compound; space group; method; volume per atom [Å^3/atom]
BaSrGe2O6; P4/mmm; PBEsol; 12